Computed values

Crystal & Symmetry & Functional & Result & experiment \\
\hline
rhombohedral LaOF & R-3m & r2SCAN meta-GGA & shear modulus 53.6 GPa; elastic modulus (E) 140 GPa; Poisson's ratio ν 0.30; density 6.04 g cm⁻³; bulk modulus 119 GPa; universal anisotropic index 0.10 & LaOF (CaF2 type, Fm-3m): density = 6 g/cm³ (X-ray density from lattice constants, X-ray diffraction) \\
rhombohedral O10 Th4 U1 & R-3m, No. 166 & r2SCAN+U & ab-plane hole mass 4.5 m₀ & - \\
triclinic C₁₈H₁₇F₃N₂ & P-1, No. 2 & r2SCAN+rVV10 shifted to the HSE06 gap & lowest photon energy with direct absorption coefficient α_dir ≥ 1 μm⁻¹ 3.74 eV; calculated absorption onset relative to the band gap 0.03 eV; lowest photon energy with direct absorption coefficient α_dir ≥ 10 μm⁻¹ 3.74 eV; direct contribution to the absorption coefficient at 589 nm 0.00 per μm; ideal solar cell efficiency for a 0.5 μm thick absorber with direct absorption only 0.4 % & - \\
tetragonal B1 Ni4 Pd2 Sc2 & P4/mmm, No. 123 & r2SCAN meta-GGA & shear modulus 55.7 GPa; elastic modulus (E) 151 GPa; Poisson's ratio ν 0.35; density 7.87 g cm⁻³; bulk modulus 170 GPa; universal anisotropic index 0.30 & - \\